Calculated properties

monoclinic Sr3As12P2 in P21/c by r²SCAN+rVV10 => density 4.66 g/cm³, cohesive energy 3.42 eV/atom